Calculated properties

1. orthorhombic Zn2BaSi2O7 in Cmcm, orthorhombic, barium vacancy (VBa): r²SCAN with HSE06 band edges (remark: further charges may be stable) transition level above valence band (-1/-2) 1.89 eV, transition level below conduction band (-1/-2) 3.38 eV
2. Bi2Si2O7 in C2/m, Sn on Bi's site: HSE06 transition level above valence band (+1/-1) 2.26 eV, transition level below conduction band (+1/-1) 1.22 eV
3. monoclinic InSiS3 in C2/m, monoclinic, hydrogen in an interstitial position (H_i): r²SCAN+rVV10 with HSE06 band edges (remark: further charges may be stable) transition level above valence band (+1/-1) 1.44 eV, transition level below conduction band (+1/-1) 0.85 eV
4. Mg5CdS6 in C2/m, Li on Cd's site: HSE06 transition level above valence band (+1/-1) 0.22 eV, transition level below conduction band (+1/-1) 2.85 eV